{"formula": "LaRuCoB₂", "sg": "I4̄m2", "xc": "r²SCAN+rVV10", "volume [Å³/atom]": 14.4}
{"formula": "Ba₄C₂N₄Br₂ICl", "sg": "P1", "xc": "HSE", "volume [Å³/atom]": 27.4}
{"formula": "Zr₂CuAuIn₂", "sg": "P4̄m2", "xc": "r²SCAN", "volume [Å³/atom]": 21.3}
{"formula": "KRb₂Ag₃O₆", "sg": "P2/m", "xc": "GGA-PBEsol", "volume [Å³/atom]": 16.6}
{"formula": "TlGaO₂", "sg": "Ima2", "xc": "GGA-PBEsol", "volume [Å³/atom]": 15.5}
{"formula": "Ca3Ag6Sn5Si", "sg": "Fmm2", "xc": "GGA-PBEsol", "volume [Å³/atom]": 23.0}
{"formula": "Cs₂Ru₄As₃P", "sg": "Amm2", "xc": "GGA-PBEsol", "volume [Å³/atom]": 23.2}
{"formula": "Ca₂Mn₃NiAs₄", "sg": "P4̄m2", "xc": "GGA-PBEsol", "volume [Å³/atom]": 17.4}
{"formula": "ZrSn₂PtSe₈", "sg": "C2", "xc": "r²SCAN+rVV10", "volume [Å³/atom]": 25.1}
{"formula": "Sc2ZrZn", "sg": "P4/mmm", "xc": "SevenNet-l3i5 (machine-learned potential)", "volume [Å³/atom]": 21.8}
{"formula": "Zr₆Sn₂Ge", "sg": "P6̄2m", "xc": "r²SCAN", "volume [Å³/atom]": 22.1}
{"formula": "Cd₈TeSe₄S₃", "sg": "P3m1", "xc": "GGA-PBEsol", "volume [Å³/atom]": 27.6}
{"formula": "ordered Ga₀.₅Al₀.₅Sb", "sg": "Cm", "xc": "DFT-LDA", "volume [Å³/atom]": 28.5}
{"formula": "ordered PtTe₀.₅Se₁.₅", "sg": "Pmc2₁", "xc": "PET-OMAD-S (machine-learned potential)", "volume [Å³/atom]": 21.0}
{"formula": "Y₂FeGa₆", "sg": "Fm3̄m", "xc": "GGA-PBEsol", "volume [Å³/atom]": 17.4}
{"formula": "Ba4C4BrCl", "sg": "C2", "xc": "r²SCAN", "volume [Å³/atom]": 27.3}